DFT results

crystal	space group	system	method	closest indium–arsenic distance, charge state 0 [Å]	In displacement from the ideal lattice site, charge state 0 [Å]
ordered Ga0.875Al0.125As	F-43m	point defect In(Al), alloy with ordered site occupancies	HSE06 hybrid DFT	2.57	0.02